Sn<sub>3</sub>S<sub>4</sub>Se<sub>2</sub> [P-3m1] (+0.75% biaxial strain in the (0001) plane) was studied in PBE+D3(BJ) (remark: doubtful), where its reciprocal of the direction-averaged inverse hole effective mass equals 0.829 m_0. AlAgK<sub>2</sub>Cl<sub>6</sub> [Fm-3m] (+0.8% biaxial strain in the (001) plane) was studied in LDA (remark: doubtful), where its reciprocal of the direction-averaged inverse hole effective mass equals 0.988 m_0. Within optB88-vdW, HfSn2S5Se [P3m1] is found to have a reciprocal of the direction-averaged inverse hole effective mass of 0.544 m_0. Within PBE, Sr2TiSnO6 [P4/mmm] (remark: doubtful) is found to have a reciprocal of the direction-averaged inverse hole effective mass of 1.140 m_0. Within LDA (VWN), GaBiO<sub>3</sub> [P6<sub>3</sub>/mmc] is found to have a reciprocal of the direction-averaged inverse hole effective mass of 1.264 m_0. HgMg<sub>4</sub>O<sub>5</sub> [Immm] was studied in PBE, where its reciprocal of the direction-averaged inverse hole effective mass equals 2.116 m_0. Within PBE+D3(BJ), P-AuBr is found to have a reciprocal of the direction-averaged inverse hole effective mass of 0.691 m_0. YPS<sub>4</sub> [I-4] was studied in LDA, where its reciprocal of the direction-averaged inverse hole effective mass equals 0.506 m_0.